Simulation summary

Ru2GeSi (space group P21) by DFT-PBEsol -> bulk modulus 212 GPa
TiTaRu2(110) surface (space group #123), 4.3 Å film by DFT-PBEsol (remark: doubtful) -> density of states within about 0.2 eV of the Fermi level 0.799 states/eV per atom
Mo3WS4Se4, ultrathin sheet by DFT-PBEsol (remark: doubtful) -> ionization potential 5.96 eV
Y2OTe2(11-20) surface (space group #187), 4.0 Å film by DFT-PBE -> ionization potential 4.22 eV
In5AlSb6 (space group Pmm2), neutral O interstitial, 24-atom cell by PBE0 -> theoretical widest gap near the Fermi level 1.468 eV, theoretical gap between filled and empty levels 1.468 eV
beta-LiPb (space group Pm-3m), (110) surface, 14.9 Å film by PBE+D3 -> work function 3.56 eV
Ge3Si2C (space group #8) by DFT-PBEsol -> lattice constant a 10.39 Å, lattice constant b 3.626 Å, lattice constant c 12.09 Å
RhCuAl2 (space group #123), Al-site Zn, 1 in 16 by SevenNet-0 (machine-learned potential) (remark: doubtful: it relaxed to a cell whose proportions differ from the given one's by over 8%) -> substitution energy 0.55 eV
TiTaNbC3 (space group Imm2), neutral Nb-on-Ti antisite, 30-atom cell by vdW-DF-cx -> density of states within about 0.4 eV of the Fermi level 0.317 states/eV per atom
AlN (aluminum nitride), (10-10) surface plane, 13.5 Å film by PET-OMat-S (machine-learned potential) -> surface energy 2.16 J/m²
HfTi3N4 (space group C2/m), (010) surface, 6.1 Å film by DFT-PBE -> density of states within about 0.2 eV of the Fermi level 0.511 states/eV per atom
Mg5S3Se2 (space group R3m), (11-20) surface, 6.2 Å film by DFT-PBE -> ionization potential 6.02 eV
Ag2CuSn (space group Pmm2), Au substituting for Cu, 12.5% Au by DFT-r2SCAN -> lattice constant a 4.655 Å, lattice constant b 5.965 Å, lattice constant c 5.045 Å, mean distance from the doped site to its 12 nearest neighbours 2.959 Å, change in volume per atom 1.104 %
Al2AsSb (space group #160), neutral interstitial H, 28-atom cell by DFT-r2SCAN -> theoretical widest gap near the Fermi level 1.014 eV, theoretical gap between filled and empty levels 0.000 eV
alpha-quartz SiO2 (space group P3221), (0001) surface, 5.4 Å film by MACE-MPA-0 (machine-learned potential) -> surface energy 2.20 J/m² [experiment: SiO2 (quartz, P3121): mean surface energy 0.78 J/m² (powder)]
ZrTi3O8 (space group #3), neutral Ti interstitial, 24-atom cell by DFT-PBEsol (remark: doubtful) -> net spin moment of the cell 0.406 μB, largest spin moment on one atom 0.137 μB